According to r²SCAN+rVV10, HoCeCs$_2$Se$_4$ (P$\bar{3}$m1, trigonal) has a Ce site magnetic moment without the 4f moments on Ho of 1.00 μ_B.